Ti₂Si₂O₇ in P2₁/c was studied in r2SCAN+U, where its density equals 3.63 g/cm³ and its energy above competing phases equals -2 meV/atom. GaInO in P2₁/c was studied in DFT (r2SCAN), where its density equals 5.73 g/cm³, its cohesive energy equals 3.86 eV/atom and its states at Fermi level equals 0.08 per eV per atom. SnAlInO₄ in C2/m was studied in r2SCAN+rVV10, where its density equals 5.52 g/cm³, its energy above competing phases equals 69 meV/atom and its cohesive energy equals 5.27 eV/atom. Within DFT (r2SCAN), Hf₃O₅ in P1̄ is found to have a density of 10.52 g/cm³, an energy above competing phases of 71 meV/atom, a cohesive energy of 7.66 eV/atom and a states at Fermi level of 0.06 per eV per atom. Mo₂Sb₃P₂ in P1̄ was studied in r2SCAN+rVV10, where its density equals 6.82 g/cm³, its energy above competing phases equals 81 meV/atom, its cohesive energy equals 4.26 eV/atom and its states at Fermi level equals 0.25 per eV per atom. Zn3AlCrN4 in Pmn21 was studied in DFT (r2SCAN), where its density equals 5.25 g/cm³, its energy above competing phases equals 76 meV/atom, its cohesive energy equals 3.92 eV/atom and its states at Fermi level equals 0.13 per eV per atom. AlSiO2(BO3) in Pca21 was studied in r2SCAN+rVV10, where its density equals 2.91 g/cm³ and its cohesive energy equals 6.61 eV/atom. Within DFT (r2SCAN), Ru₃Fe in P6̄m2 is found to have a density of 11.29 g/cm³, an energy above competing phases of 79 meV/atom, a cohesive energy of 5.81 eV/atom and a states at Fermi level of 0.76 per eV per atom. Within DFT (r2SCAN), Ni₃Ba₃As₄ in P2/m is found to have a density of 6.12 g/cm³, an energy above competing phases of 122 meV/atom, a cohesive energy of 3.94 eV/atom and a states at Fermi level of 0.49 per eV per atom. Within DFT (r2SCAN), Al₂FeB₂ in P4/mbm is found to have a density of 4.58 g/cm³, an energy above competing phases of 68 meV/atom, a cohesive energy of 4.97 eV/atom and a states at Fermi level of 0.30 per eV per atom. CoPd7Ga4 in Pm was studied in DFT (r2SCAN), where its density equals 10.45 g/cm³, its energy above competing phases equals 46 meV/atom, its cohesive energy equals 4.28 eV/atom and its states at Fermi level equals 0.33 per eV per atom. Be₅CaP₄ in P6₃mc was studied in DFT (r2SCAN), where its density equals 2.36 g/cm³, its energy above competing phases equals 51 meV/atom and its cohesive energy equals 4.01 eV/atom. Within DFT (r2SCAN), Nb₅B₃ in P6₃/mmc is found to have a density of 7.22 g/cm³, an energy above competing phases of 272 meV/atom, a cohesive energy of 6.74 eV/atom and a states at Fermi level of 0.62 per eV per atom. Within DFT (r2SCAN), Na4Mn2Sc3RhO10 in P3m1 is found to have a density of 4.28 g/cm³, an energy above competing phases of 89 meV/atom and a cohesive energy of 5.35 eV/atom. Within DFT (r2SCAN), Ta₃ScN₆ in R3 is found to have a density of 9.53 g/cm³, an energy above competing phases of 80 meV/atom and a cohesive energy of 7.04 eV/atom. Sc₂HgSiO₆ in P1̄ was studied in r2SCAN+rVV10, where its density equals 5.76 g/cm³ and its cohesive energy equals 6.08 eV/atom. Within r2SCAN+U, PbNiO₄B in Pnma is found to have a density of 6.91 g/cm³ and an energy above competing phases of 26 meV/atom. PtTi₃P₂ in Pmn2₁ was studied in r2SCAN+rVV10, where its density equals 7.65 g/cm³, its energy above competing phases equals 97 meV/atom, its cohesive energy equals 5.80 eV/atom and its states at Fermi level equals 0.62 per eV per atom. MoSe in R3̄m was studied in r2SCAN+rVV10, where its density equals 7.52 g/cm³, its energy above competing phases equals 371 meV/atom, its cohesive energy equals 4.55 eV/atom and its states at Fermi level equals 0.55 per eV per atom. Hf₂GeN₄ in Cmmm was studied in DFT (r2SCAN), where its density equals 9.45 g/cm³, its energy above competing phases equals 293 meV/atom, its cohesive energy equals 6.12 eV/atom and its states at Fermi level equals 0.09 per eV per atom. MnCoYF₇ in Pnma was studied in r2SCAN+U, where its density equals 4.38 g/cm³ and its energy above competing phases equals 78 meV/atom. Within DFT (r2SCAN), TaB6 in P-3m1 is found to have a density of 7.13 g/cm³, an energy above competing phases of 207 meV/atom, a cohesive energy of 6.58 eV/atom and a states at Fermi level of 0.12 per eV per atom. Within DFT (r2SCAN), MoAuN in C2/m is found to have a density of 12.99 g/cm³, an energy above competing phases of 65 meV/atom, a cohesive energy of 4.91 eV/atom and a states at Fermi level of 0.41 per eV per atom. Within DFT (r2SCAN), MnTaSi₂ in Pbam is found to have a density of 9.09 g/cm³, an energy above competing phases of 16 meV/atom, a cohesive energy of 5.59 eV/atom and a states at Fermi level of 0.39 per eV per atom.